Task: estimate the r²SCAN result for monoclinic As4Mg in P2_1/c, monoclinic.
Answer: field gradient Vzz (Mg) 1.90 ×10²¹ V/m², field gradient's asymmetry (Mg) 0.18, quadrupole coupling size (Mg) 9.15 MHz and highest NQR line (Mg) 2.73 MHz